Compound, System, Functional, Remark, ⁷¹Ga quadrupole coupling constant (C_Q) [MHz]
a-InGaZnO4 (cooling rate 270 K/ps), "Ga atom (bonded to 5 O; 3.77 Å from the defect) at an O vacancy holding two H (charge +2; as one H on metal and a hydroxyl; the missing O was bonded to 3 Zn; nearest metals Zn at 1.8 Å, Zn at 2.2 Å, Zn at 2.5 Å, Zn at 3.2 Å and In at 3.7 Å)", HSE06 on r2SCAN geometries, such values missed their lab check; a learned potential made the glass, -28.3